DFT results

Calculations on ordered Zn0.6Hg0.4S0.8Te0.2 (Imm2, orthorhombic) (under biaxial strain of -1.6% in the (001) plane) with PET-MAD-S 1.6 (machine-learned potential) yield an atomic volume of 23.4 Å3/atom.

With PBEsol, we obtain for layered LiNiO2 (R-3m) an atomic volume of 8.2 Å3/atom.

With PBEsol, we obtain for ordered NbAs0.5P0.5 (Cm, monoclinic) (ε_[001] = -1.5%, uniaxial) an atomic volume of 16.3 Å3/atom.

Calculations on In4Sn4Bi3Sb (P-43m, cubic) with AM05 yield an atomic volume of 32.5 Å3/atom.

Calculations on MoIn2SbO8 (Cmmm, orthorhombic) with PET-OMat-S (machine-learned potential) yield an atomic volume of 12.6 Å3/atom.

With PBEsol, we obtain for RbAlBiH (R3m, rhombohedral) an atomic volume of 28.3 Å3/atom.

With HSE06, we obtain for ordered YTe0.5S0.5 (R-3m, rhombohedral) an atomic volume of 24.8 Å3/atom.

Calculations on ordered Rb0.5Li0.5HBrCl (C2, monoclinic) (ε_[010] = -1.2%, uniaxial) with HSE06 yield an atomic volume of 26.8 Å3/atom.